DFT results

According to r2SCAN+rVV10, a short-circuited capacitor of tetragonal P4mm KNbO3(001) with Ru-terminated RuAl(001) electrodes (16 cation planes thick, ending in NbO2 below and KO above, CsCl-type RuAl strained to fit the film, abrupt single-domain model, polarized toward the top interface) (remark: not checked against measurements; the electrode is strained by up to 5.8%; sensitive to the k-mesh; carriers spilled into the film in r2SCAN+rVV10, so barriers and fields reflect a pinned band edge, not the interface) has a D at the film center of 25.5 μC/cm2.